Computed values

Q: What does PET-OMat-S+D3(BJ) (machine-learned potential) give for Sn<sub>In</sub> in ordered In<sub>0.2</sub>Al<sub>0.8</sub>P (I-4m2) (site fraction 1/5)?
A: The substitution energy E<sub>sub</sub> is 0.4 eV.

Q: What does r2SCAN+D3(BJ) give for a 2D slab of VZr<sub>3</sub>Te<sub>8</sub> (R-3m) (layer count 2) (remark: doubtful: the cells may be in different spin or electronic states, so their differences needn't come from the stated change)?
A: The spin polarization near the Fermi level is 65.10 % and the highest spin magnetic moment among all atomic sites is 1.984 μ_B.

Q: What does DFT-r2SCAN give for a 2D slab of Sn<sub>4</sub>MoS<sub>10</sub> (C2/m) (1-layer-thick film)?
A: The computed band gap is 0.0 eV.

Q: What does PET-OMAD-S (machine-learned potential) give for V<sub>Pd</sub><sup>0</sup> (next to 4 La and 8 Pd) in Pd<sub>6</sub>ZrLa (P4/mmm) (supercell size: 32 atoms, reference: pure elements)?
A: The formation energy is 0.6 eV.

Q: What does DFT-HSE06 give for Sc<sub>2</sub>Se<sub>2</sub>Te (Cm)?
A: The computed band gap is 1.1 eV.

Task: estimate the TM result for ZnCd<sub>2</sub>SeTe<sub>2</sub> (P3m1).
Answer: computed maximum gap around the Fermi energy 0.362 eV and computed HOMO-LUMO gap 0.362 eV

Task: estimate the DFT-PBEsol result for the (001) surface of In<sub>3</sub>Au<sub>4</sub>Pd<sub>2</sub> (C2/c) (10.2 Å thick layer).
Answer: work function Φ 4.7 eV

Task: estimate the DFT-HSE06 result for Cu<sub>Sb</sub><sup>0</sup> in copper(I) hexafluoroantimonate (Fm-3m) (cell size N<sub>atoms</sub> = 32).
Answer: net spin magnetic moment per cell 4 μ_B and highest spin magnetic moment among all atomic sites 0.867 μ_B

Task: estimate the DFT-HSE06 result for N substituting for O in Lu2O3 (R-3c) (1 in 18).
Answer: substitution energy E<sub>sub</sub> 5.6 eV

Q: What does DFT-r2SCAN give for the (010) surface of LiNaTe (Pnma) (4.6 Å thick layer)?
A: The ionization potential (IP) is 4.5 eV.

Task: estimate the DFT (LDA) result for the (111) surface of dinickel silicide (Fm-3m) (6.1 Å thick layer).
Answer: average DOS within approximately ±0.2 eV of the Fermi level 0.317 states/eV per atom

Q: What does r2SCAN+D3(BJ) give for a 2D slab of SbAt<sub>3</sub> (R-3) (1-layer-thick film)?
A: The electron affinity (EA) is 3.9 eV.